Computed values

compound & symmetry & case & method & magnetic moment [μB/atom] \\
\hline
FeMg6Ge2 & P-62m & - & GGA-PBEsol & 0.17 \\
TiZrVS6 & P3m1, trigonal & using the HfZrVS6 cell parameters & HSE06 & 0.11 \\